Simulation summary

Task: estimate the r²SCAN+SOC result for CaPdAs2 (P21/m, monoclinic).
Answer: density of states within about 0.4 eV of the Fermi level 0.330 states/eV per atom

Q: What does r²SCAN+D3(BJ) give for ordered PtSe1.6Te0.4 (P3m1, trigonal)?
A: The density of states within about 0.4 eV of the Fermi level is 0.290 states/eV per atom.

Q: What does LDA give for substitutional tungsten on the tantalum site (14-fold site) in Ta3Cu2 (I4/mmm, tetragonal) (6.67% W)?
A: The density of states within about 0.4 eV of the Fermi level is 0.548 states/eV per atom.

Task: estimate the HISS result for a neutral oxygen interstitial defect in ordered Ag3Ga0.5Al0.5 (P4/mmm, tetragonal) (32-atom cell).
Answer: density of states within about 0.4 eV of the Fermi level 0.225 states/eV per atom